adsorbed Ta monomer on compressively strained Cu(111) (1.5%, biaxial)
functional: r2SCAN+rVV10
closest Cu separation at the energetically most favourable adsorption site: 2.38 Å
had at the global-minimum site (zero at the clean surface's outermost atom): 1.82 Å
Bader charge at the most stable site: 0.68 e
adatom spin moment magnitude (Hirshfeld) at the preferred adsorption site: 1.81 μ_B

a single W adatom on two layers of pseudomorphic Cu on W(110)
functional: r2SCAN+rVV10
remark: probably depends on the cell's size; functionals disagree on its spin; the added element's arrangement is assumed
nearest-neighbour distance to Cu at the saddle point for the most facile hop: 2.39 Å
height above the topmost atom of the clean surface at the saddle point of the lowest-barrier hop: 0.13 Å
QTAIM (Bader) charge at the saddle point of the lowest-barrier hop: 0.51 e
unsigned Hirshfeld spin moment of the adatom in the transition state for the easiest hop: 0.00 μ_B